Computed values

## scheelite-type NaReO₄
HSE06 results
computed Eg^dir: 5.14 eV

## MoAl₃₁Bi₁₆P₁₆ (space group No. 5)
r²SCAN+rVV10 results
remark: the magnetic order is undecided
maximum on-site magnetic moment: 1.90 μ_B
saturation magnetisation μ_0M_s: 0.02 T
energetic preference for ferromagnetism over the lowest-lying alternative ordering: 0.0 meV per magnetic atom

## Ca₂ZnAsN (space group No. 123)
r²SCAN+rVV10 results
ΔHf: -0.99 eV atom⁻¹

## Ti₃Al₅ (space group No. 47)
r2SCAN results
ΔHf: -0.45 eV atom⁻¹

## Sc3InS6 (space group R3)
G0W0 with spin-orbit coupling results
computed band gap: 2.74 eV

## CaLu₂O₄ (space group No. 62), (100) slab
r²SCAN+rVV10 results
surface energy σ: 1.43 J/m2

## Mo7(AsF6)F42 (space group Immm)
HSE06+D3 results
remark: the magnetic order is undecided
maximum on-site magnetic moment: 0.24 μ_B
saturation magnetisation μ_0M_s: 0.01 T

## CdPdAs₄O₁₂ (space group No. 162), (0001) slab
r2SCAN results
IP: 6.06 eV

## KSrTbWO6 (space group F-43m)
r2SCAN results
ρ: 6.56 g/cm^3
decomposition energy ΔEd (compound minus competing phases): 29 meV/atom

## Cu₂CdGeTe₂S₂ (space group No. 5), interstitial Cl
the study of a defect (r²SCAN, against HSE06's band edges) results
defect formation energy at mid-gap under the most favorable growth conditions: 2.47 eV
midgap interstitial formation energy E_form relative to the elemental phase: 0.96 eV

## PdAu₇ (space group No. 225), (110) slab
r²SCAN+rVV10 results
electron work function: 5.13 eV

## Nb₄NiSi (space group No. 124), (001) slab, no spin
r2SCAN results
surface energy σ: 2.68 J/m2

## Na₃MoCl₆ (space group No. 163), (0001) slab, slab: large
r²SCAN+rVV10 results
adsorption energy of CO calculated with this run's functional: -0.22 eV

## Cu4Hg8Ga3RhS16 (space group C2)
HSEsol results
magnetic moment per atom: 0.06 μ_B/atom

## Li₂Sm₂Zn₁₅ (space group No. 166)
r2SCAN results
bulk modulus B0: 84 GPa

## Si2Se (space group P2/c)
r2SCAN results
dominant facet family's share of the equilibrium crystal shape (ECS) area: 86 %
Wulff shape flatness: 10.26
elongation of the equilibrium crystal shape: 1.367
Wulff shape sphericity Ψ: 0.40

## Li₅SbO₅ (space group No. 12), gap: HSE06
the Bethe-Salpeter equation (on r²SCAN's bands, from HSE06's gap) results
E_opt (lowest bright exciton, band gap from HSE06): 4.86 eV

## Li₈Ta₇MoO₂₄ (space group No. 8)
r2SCAN results
cell volume per atom: 10.2 Å^3/atom

## wurtzite SiC, B atom occupying a Si lattice site
the study of a defect (r²SCAN, against HSE06's band edges) results
dopant E_form (mid-gap Fermi level): 1.35 eV

## Zn3Mn9O16 (space group P-4m2)
r2SCAN results
ΔHf: -2.01 eV atom⁻¹

## Sr₃Sc₄O₉ (space group No. 146)
r²SCAN+rVV10 results
bulk modulus B0: 137 GPa

## Sr₂₃CuHf₄O₃₂ (space group No. 8)
r²SCAN0 results
remark: the magnetic order is undecided
magnetic moment per atom: 0.02 μ_B/atom

## TaNb2Pd (space group Cmmm)
r2SCAN results
magnetic moment per atom: 0.00 μ_B/atom

## Na₆GaAs₃ (space group No. 2), (1-10) slab
r²SCAN+rVV10 results
remark: perhaps lowered by a distortion
surface energy σ: 0.45 J/m2

## Eu3Au (space group Pnma)
r2SCAN results
ρ: 7.89 g/cm^3
decomposition energy ΔEd (compound minus competing phases): -6 meV/atom
cohesive energy (E_coh): 2.98 eV atom⁻¹
density of states at the Fermi level: 1.05 per eV per atom

## GeSeS (space group No. 14)
the study of doping limits (r²SCAN+rVV10, against HSE06's band edges) results
p-type doping limit relative to the valence band maximum: 0.02 eV
n-type Fermi-level pinning position below the conduction band edge: -0.03 eV

## Bi5CuS8 (space group C2/m)
r²SCAN+rVV10 results
ρ: 6.69 g/cm^3
decomposition energy ΔEd (compound minus competing phases): 22 meV/atom
cohesive energy (E_coh): 3.37 eV atom⁻¹

## Sr₂₃Ni₂₄GaO₇₂ (space group No. 1)
PBEsol results
ΔHf: -1.74 eV atom⁻¹

## MgS (space group F-43m), As on S's site
the study of a defect (r²SCAN, along one configuration coordinate) results
full width at half height of the defect luminescence band at 300 K: 0.44 eV
Huang-Rhys factor of the defect: 14.9

## PrNbO4 (space group C2/c)
r2SCAN results
ΔHf: -3.38 eV atom⁻¹

## Mn₂Zn₅ (space group No. 15)
r2SCAN results
ΔHf: -0.06 eV atom⁻¹

## BaPt₂Al (space group No. 59), (001) slab
RPA, on RPBE's structures results
adsorption energy ΔE_ads of H at the random-phase approximation (RPA) level: -0.18 eV